vdW-DF-cx predicts that InGa6As7 (R3m) ((0001)-plane biaxial strain: -2.4%) (remark: doubtful: the gap is so narrow that the bands may be crossed or inverted) has a theoretical band gap E_g of 0.1 eV.
PBEsol+DMFT gives CrRhPtPd (P4mm) a theoretical band gap E_g of 0.0 eV.